With DFT (PBEsol), we obtain for KMoO3F in Pnma (window: 120 400) a Raman shift of the strongest line from 120 to 400 cm⁻¹ of 200 1/cm, a differential Raman cross-section per unit volume of the most intense peak between 120 and 400 cm⁻¹ of 348.4 10⁻⁹ per cm and steradian, a total Raman dS/dΩ (non-LO modes, 120–400 cm⁻¹) of 842.5 10⁻⁹ per cm and steradian, a fraction of the full spectrum's integrated Raman intensity due to the strongest line from 120 to 400 cm⁻¹ of 15 % and a highest Γ-point phonon frequency without LO–TO splitting of 972 1/cm. Calculations on Tl2ZrCl6 in P21/c, #14 with r2SCAN+rVV10 (remark: with a line 87% as strong at 157 cm⁻¹) yield a Raman shift of the strongest line from 120 to 400 cm⁻¹ of 333 1/cm.